Computed values

## amorphous InGaZnO4 with 6.9 OH per nm², surface Ga atom (bonded to 4 O, and to O of the adsorbate; 1.1 Å below the adsorbate-free surface's top heavy atom) beside the adsorbed product of the step O-MoF5* + H2O → O-MoF4(OH)* + HF (earlier: MoF6 binds at O-H and loses F as HF), coverage 0.86 per nm²
r2SCAN+rVV10 results
remark: one small patch, and a learned potential made the glass; the surface is metastable, as it has a lower form; the product may have lower forms
shortest bond length Ga-O: 1.85 Å
longest bond length Ga-O: 2.00 Å
bond length Ga-O (to the adsorbate): 1.92 Å

## Pd2Si [P-62m], K on Pd's site, the lowest of the inequivalent sites
PBEsol on r2SCAN geometries results
remark: not checked against measurements
solution energy (against bulk K and bulk Pd): 2.97 eV

## single Pd adatom at an A step (with a square microfacet) of Al(111)
transition-state theory on r2SCAN+rVV10 results
remark: this method missed its lab check on barriers; the adatom is metastable, as it's lower once it enters or rearranges the surface; the prefactor is assumed, and may be tenfold off; only a scale, as the barrier is under 3 kT
rate per path of descending the step by exchange (25 °C): 1.9e+12 s⁻¹
rate per path of descending the step by exchange (100 °C): 2e+12 s⁻¹
rate per path of descending the step by exchange (250 °C): 2.1e+12 s⁻¹
rate per path of descending the step by exchange (400 °C): 2.2e+12 s⁻¹

## interstitial hydrogen near the interfaces of SiO2 with the two polar faces of Al0.25Ga0.75N, d = 1.5 Å into a-SiO2 from the metal-polar (0001) Al0.25Ga0.75N interface (#1), bound to 1 O (q = +1) and to 1 Ga (q = -1)
HISS results
remark: one site in one model; the same calculation in HSE06 missed its lab check
transition level above valence band of Al0.25Ga0.75N (+1/-1): 2.97 eV

## a-In-Zn-O (cation ratio In:Zn = 2:1), In atom (bonded to 5 O at 2.06 to 2.17 Å), pristine structure from quench run 4
LAK on r2SCAN geometries results
remark: such values missed their lab check, which had only other elements; a learned potential made the glass
quadrupole coupling C_Q of ¹¹⁵In: -142 MHz

## bare Co(0001) surface, surface Co atom (bonded to 9 Co, and to F of the adsorbate; level with the adsorbate-free surface's top heavy atom; one of 6 alike) beside reacted SF4 (split into F2S (on Co) and 2 × F (on Co)), adsorbed at an areal density of 1.19/nm²
r2SCAN ΔSCF on r2SCAN+rVV10 geometries results
remark: its lab check passed, but had no case like this; its calibration, in a metal, may not carry over; other products may be lower; about the mean of a spin-split line
core-level Co 2p3/2 binding energy (from the Fermi level, calibrated to one measured line): 778.36 eV

## zinc-blende SiC, diffusion of Si-site Se via Si vacancies, path: the lowest for long-range travel, charge +1
DFT-r2SCAN results
remark: not checked against measurements
migration barrier: 6.15 eV
migration volume (positive if pressure raises the barrier): 10.4 Å³
slope of the migration barrier with tensile biaxial strain in the (001) plane (minimum over orientations): -294 meV/%
slope of the migration barrier with tensile biaxial strain in the (001) plane (maximum over orientations): -55 meV/%
slope of the migration barrier with tensile strain under uniaxial stress along [110] (minimum over orientations): -159 meV/%
slope of the migration barrier with tensile strain under uniaxial stress along [110] (maximum over orientations): 41 meV/%

## monoclinic HfO2 [P21/c], Al on Hf's site next to Al on Hf's site, net spin 0 μB at charge 0 and 1 μB at charge -1, in a metastable form at charge -1
DD-r2SCAN results
remark: one charge is never the lowest (negative U)
mass-weighted displacement ΔQ between the charge states (0/-1): 5.48 amu^½ Å
largest displacement of an atom between the charge states (0/-1): 0.60 Å

## HF2⁻ attack with Si–N bond breaking at the SiF2-NH site of a SiF2NH(SiH2NH) ring cluster representing silicon nitride in aqueous medium, 3 additional explicit H₂O, etchant at 1 mol L⁻¹, associative reaction path
ωB97M-V/SMD//B3LYP-D4 results
remark: this method missed its lab check; in ωB97M-V/SMD it lies below a neighboring minimum, so is no barrier from that side
Gibbs energy of the first transition state relative to the separated reactants (Si-F forms, 25 °C): 25.7 kJ/mol

## Pt2Al3 intermetallic [P-3m1], isolated 0.85 nm thick (01-12) slab, 12-layer slab at 300 K, current in the [2-1-10] direction
RPBE on rescaled r2SCAN geometries results
remark: not checked against measurements
ballistic conductance per width: 6.10 G₀/nm
ballistic conductance per cross-sectional area: 0.552 ×10¹⁵ S/m²
ratio to the bulk's ballistic conductance per area: 1.16
ratio to the bulk's conductivity (at the same constant relaxation time): 0.717

## an O vacancy with added 2 H near the interface of orthorhombic Hf0.5Zr0.5O2(100) on amorphous Al2O3, 0.7 Å into the amorphous Al2O3 from interface 1
TASK results
remark: one site in one model; a metastable level in HSE06; the passivant doesn't stay bonded at the defect; the same calculation in HSE06 missed its lab check
transition level above valence band of orthorhombic Hf0.5Zr0.5O2 (+4/+3): 3.77 eV

## a-Si2N2O with 1.7 NH2/nm², 3.4 OH/nm² and 3.4 NH/nm², O atom (bonded to C, and to Si of the surface) of intact adsorbed hexafluoroacetylacetone (enol), adsorbed at an areal density of 0.85/nm²
PBEsol ΔSCF on r2SCAN+rVV10 geometries results
remark: its lab check passed, but had no case like this; one small patch, and a learned potential made the glass; the surface is metastable, as it has a lower form; at best metastable, as a reacted form is lower
core-level O 1s binding energy (from the vacuum level of the adsorbate-free surface, calibrated to one measured line): 537.25 eV
core-level O 1s binding-energy shift (relative to the substrate's own line): 0.91 eV

## amorphous-phase ZnSnO3, reaction Zn-O + NH3 → Zn-NH2 + H-O of one molecule with one Zn-O bond, for one 1.92 Å Zn–O bond chosen for a low-energy transition state, attacked Zn bonded to 4 O, leaving O bonded to 2 Zn and 1 Sn at 123° and 125° to that bond
r2SCAN on r2SCAN+rVV10 geometries results
remark: barely checked against measurements; a learned potential made the glass; other bonds change too; probably about 0.2 eV too low, to judge by coupled cluster on molecules; the search is unsure in glasses with a metal; the attacked bond doesn't fully break
transition-state energy (relative to the free gas and the empty glass): 1.22 eV

## (0001) surface of β-Si3N4 bearing 6.0 NH2 and 6.0 NH per square nanometer, band of the rock of NH2 bonded to Si (the higher in wavenumber of 2 such; one mode per cell) at the reacting site after the step Ru(dmbd)(CO)3 → Ru(dmbd)(CO)2* + CO (dmbd = 2,3-dimethylbutadiene), A_cell = 1.5 nm²
DFT-PBEsol results
remark: such values missed their lab check in r2SCAN+rVV10; the product may have lower forms; less sure, as it couples to atoms that were held
harmonic wavenumber: 876 cm-1

## bilayer of GaSe-type GaInTe2 (Te-In-Ga-Te from the bottom) on GaSe-type GaInTe2 (Te-Ga-In-Te from the bottom) midway between AbbA BccB and AbbA CaaC stacking, stacking sequence read from the bottom up, capital letters denote anions
rev-vdW-DF2 results
remark: not checked against measurements; sensitive to the choice of valence shells
energy relative to AbbA BccB stacking: 21.32 meV per unit cell
interlayer spacing between the facing atomic planes: 3.448 Å

## bare Ir(111), band of the Ir-H stretch of IrH bonded to 9 Ir (one mode per cell) at the reacting site before the step C5H5* + H* → CpH (earlier: CpH dissociates at a bond to H), 1.0 nm² cell
r2SCAN+rVV10 results
remark: such values missed their lab check in r2SCAN+rVV10
harmonic wavenumber: 2180 cm-1
anharmonic wavenumber (Morse estimate): 2094 cm-1
harmonic wavenumber with D in place of H: 1546 cm-1

## Si44O66 model of amorphous SiOₓ with x = 1.5, one He atom, at one cell's bottleneck, in a ring of 7 Si and 5 O atoms, centred 2.28 Å from the nearest atom of the undisturbed glass, closest contact He to O 2.38 Å
PBE0-D3(BJ) on r2SCAN+rVV10 geometries results
remark: not checked against measurements; the glass is a bond-switching model
barrier to permeation (highest point of the easiest path through the glass, relative to the free gas): 0.18 eV
barrier to diffusion (highest point of the easiest path through the glass, relative to the lowest site): 0.23 eV

## C [P6_3/mmc], graphite-type structure, (10-10)[-12-10] shear, all other stress components relaxed
r2SCAN+rVV10 results
remark: past the first instability in r2SCAN+rVV10
gap between the layers (at 35% shear strain): 3.202 Å
gap between the layers (at 38.5% shear strain): 3.192 Å

## pristine Mo(110), band of the symmetric N-H stretch of NH2 bonded to two Mo (one mode per cell) at the reacting site before the step NH2* → NH* + H* (earlier: NH2 is adsorbed alone), A_cell = 1.1 nm²
r2SCAN+rVV10 results
mean length of the stretching bonds: 1.017 Å
Cartesian force constant between the bond's two atoms (along the bond): 39.6 eV/Å²

## rutile SnO2, Mo_Sn, spin magnetic moments of 0 and 1 μB in charge states +2 and +1, respectively
HISS + one-dimensional multiphonon theory with HSE06 coupling results
remark: other routes probably dominate; such values missed their lab check badly, and real capture can be far faster
direct multiphonon capture cross-section at 300 K (electron capture at charge +2): 7.9e-20 cm²

## a-Ga-Zn-O (cation ratio Ga:Zn = 1:1), O atom (bonded to 2 Ga and 1 Zn; 2.93 Å from the defect) at interstitial H (charge -1; as H on metal; nearest metals Ga at 1.6 Å, Zn at 1.7 Å, Zn at 2.7 Å, Ga at 2.7 Å and Ga at 3.2 Å)
DFT-r2SCAN results
remark: not checked against measurements; a learned potential made the glass; usually not the lowest form at this charge; includes a lasting rearrangement of the glass; without the cell's charged background, about 0.2 eV higher per unit of positive charge; with the core hole its sign may differ
initial-state O 1s binding-energy shift (relative to its element's mean in the defect-free film): 0.05 eV
initial-state O 1s binding-energy shift (relative to the same atom without the defect): 0.10 eV

## clean Ge(001)-(2×1), reaction GeH4(g) → GeH3* + H* (dissociative adsorption; GeH3 goes to the B atom and H to the Ge atom) at the two atoms of one dimer (bare Ge and bare B), lateral cell area of 2.56 nm²
transition-state theory on r2SCAN+rVV10 results
remark: this method missed its lab check on barriers; a barrierless path may exist; one fragment hasn't reached its own site; the saddle may be that of another motion
log10 of the rate constant of crossing the barrier in s⁻¹ (from the adsorbed state, 300 °C): 11.0
log10 of the rate constant of crossing the barrier in s⁻¹ (from the adsorbed state, 400 °C): 11.3
log10 of the rate constant of crossing the barrier in s⁻¹ (from the adsorbed state, 500 °C): 11.5

## the reaction SiI2CH3* → SiICH3* + I* on Si-terminated ZrSi2(021) (axes c < a < b)
harmonic transition-state theory on optB88-vdW//rev-vdW-DF2 results
remark: the same calculation in rev-vdW-DF2 missed its lab check on barriers
log10 of the forward rate constant in s⁻¹ (200 °C): 9.7
log10 of the forward rate constant in s⁻¹ (300 °C): 10.3
log10 of the forward rate constant in s⁻¹ (400 °C): 10.6
log10 of the backward rate constant in s⁻¹ (300 °C, per site at unit coverages): 3.7

## the aqueous cleavage of the Si-O bond of SiF3-OGa(OH)2(H2O) (a cluster model of a silicate of Ga) by HF with H3O⁺, 3 further explicit waters, etchant at 1 mol/L, its parts already together, associative path
ωB97M-V/SMD//B3LYP-D4 results
remark: this method missed its lab check; includes the metal's uptake of water; the metal may hold too few waters; forms with a further bridge, which can be much lower, were left out
electronic energy of the third intermediate relative to the separated reactants (adduct): -166.0 kJ/mol
electronic energy of the fourth transition state relative to the separated reactants (Si-O breaks): -127.0 kJ/mol
electronic energy of the product complex relative to the separated reactants: -142.6 kJ/mol

## HfO2/SiO2 gate stack on Si(110), O vacancy (charge 0; 1.0 Å into the amorphous SiO2 from the SiO2/HfO2 interface nearest the channel's upper face; nearest its centre are Si at 1.4 Å, Hf at 2.2 Å and O at 2.5 Å) in a stack
PBEsol on HSE06 geometries results
remark: atoms' shifts narrowly missed their lab check; one small model of the interface
initial-state O 1s binding-energy shift caused by the defect (one atom 2.6 Å from the defect's centre, the higher in value of 2 sorts there): -0.21 eV
initial-state O 1s binding-energy shift caused by the defect (one atom 2.8 Å from the defect's centre): 0.08 eV
initial-state O 1s binding-energy shift caused by the defect (one atom 2.9 Å from the defect's centre, the lower in value of 2 sorts there): 0.02 eV
initial-state O 1s binding-energy shift caused by the defect (one atom 2.9 Å from the defect's centre, the higher in value of 2 sorts there): 0.10 eV
initial-state O 1s binding-energy shift caused by the defect (one atom 3.2 Å from the defect's centre): -0.05 eV
initial-state O 1s binding-energy shift caused by the defect (one atom 3.8 Å from the defect's centre): 0.02 eV

## shorted capacitor of tetragonal (P42/nmc) ZrO2 (100) between RuAl(110) electrodes, 8 cation planes thick, clamped to the polar phase's lattice, pseudocubic indices, fourfold axis in the plane along the polar phase's long axis, CsCl-type RuAl strained to fit the film, abrupt single-domain model
TASK on r2SCAN+rVV10 geometries results
remark: the same calculation in HSE06 missed its lab check
electron barrier (mean of both interfaces): 1.42 eV
hole barrier (mean of both interfaces): 3.91 eV

## surface-fluorinated monoclinic HfO2(-111) (F coverage: 18.3 atoms/nm²), reaction Hf(C2H5)* + F* + C2H6(g) → Hf(C2H5)2* + HF(g) at a top Hf atom (originally bonded to 6 F; already out on the surface, 6.3 Å from its lattice site), reconstructed surface, 1.31 nm² cell
RPBE//r2SCAN+rVV10 results
remark: not checked against measurements; the surface has many rebuilt forms, and lower ones may exist; the surface is metastable, as it has a lower form
reaction energy of the ligand's uptake: 2.73 eV

## gallium antimonide GaSb, (Be_Ga–Ga_Sb) defect complex, charge -1, C3v symmetry, local vibrational mode: the highest of 2 found about its light atoms, 2-fold degenerate
HSE06 at r2SCAN's lattice results
harmonic wavenumber (64-site cell, one k-point): 510 cm-1

## the reaction SiH3CH3* → CH3* + SiH3* on Si-terminated tetragonal MoSi2(112) precovered with 12.1 O per nm², 1.24 nm² cell
harmonic transition-state theory on RPBE//rev-vdW-DF2 results
remark: the surface itself rearranges; the layer rearranges into a higher form than its reference, and a lower one may exist; the layer has a lower arrangement that the search missed; may include a further rebuilding of the surface; only an estimate, as no saddle converged
log10 of the backward rate constant in s⁻¹ (300 °C, per site at unit coverages): -5.6

## HNMe2 adsorbed on GaN(0001), with three Cl for every four top Ga atoms, coverage 0.95 per nm², intact
RPBE-D3//r2SCAN+rVV10 results
remark: not checked against measurements; the slab has an unscreened polarization field
adsorption energy (negative if bound): -0.29 eV

## amorphous In-Zn oxide (In:Zn = 1:1), In atom (bonded to 5 O at 2.11 to 2.18 Å), defect-free, quenched sample 6
r2SCAN with semicore states results
remark: such values missed their lab check, which had only other elements; a learned potential made the glass
quadrupole coupling C_Q of ¹¹⁵In: 158 MHz

## Si substituting for Hf at the 180° domain wall on (010) in ferroelectric orthorhombic (Pca2_1) Hf0.5Zr0.5O2, in-register polar layers, tetragonal pattern unchanged, c-axis alternating cation layers, biaxial strain -1% normal to the polar axis, defect charge 0, non-polar parent-cell position (0, 0, 0), 1 defect/53 Å² of wall
r2SCAN+rVV10 results
remark: not checked against measurements; the wall slides freely from some places; the wall is held partway through a step, so it depends on the defects' spacing
binding energy to the wall (positive if they attract): 0.931 eV